At the hybrid DFT (HSE06) level, an indium–platinum defect pair (InSi–PtSi) in Si (charge 0, spin 1/2, about Cs symmetry, nucleus: Pt with 3 Si at 2.32 to 2.34 Å and 1 In at 2.63 Å, part of the defect, 2.34 Å from the atom with the most spin) (remark: transition-metal guests' couplings missed their lab check; the orbital term is left out, and may be large) shows a b(¹⁹⁵Pt) (A$_∥$ = a$_{iso}$ + 2b) of 268 MHz.